Pb3SeTe2 (P-3m1) by CHGNet 0.3.0 (machine-learned potential) => wavenumber of the lowest-lying optical phonon at the Brillouin zone centre (negative if imaginary) 11.12 cm⁻¹
NaPRb$_{2}$ (P6$_{3}$/mmc, no. 194), +1.5% (0001) biaxial strain, out-of-plane dimension fixed by r2SCAN (remark: without LO-TO splitting) => highest phonon wavenumber at q = 0 (without LO–TO splitting) 175 cm⁻¹
BaBrPSr (R3m, no. 160) by PBEsol => cell volume per atom 33.3 A^3/atom
AlZn$_{3}$ (R-3m, no. 166) by PBEsol => cell volume per atom 14.7 A^3/atom
SnZr$_{3}$ (Pm-3m, no. 221) by SevenNet-l3i5 (machine-learned potential) => maximum zone-centre vibrational frequency of the computational cell 145.1 cm⁻¹
GaIn3As4 (P-3m1) by r2SCAN => cell volume per atom 22.2 A^3/atom
RuNi8 (I4/mmm) by LDA => calculated band gap 0.00 eV
Sc2TiIr3 (P2/m) by HSE06 => DOS near E$_{F}$ (about ±0.4 eV) 0.303 states/eV per atom
Ba$_{2}$O$_{6}$PbTi (Fm-3m, no. 225) by HSE06 => calculated band gap 2.95 eV
TiPdZnAl (F-43m) by HSE03+SOC => calculated band gap 0.00 eV
AuPd$_{2}$Sn$_{2}$ (P3m1, no. 156) by HSE06 => calculated band gap 0.00 eV
Al$_{7}$SiSr$_{2}$ (P-4m2, no. 115) by r2SCAN => E$_{form}$ -0.23 eV per atom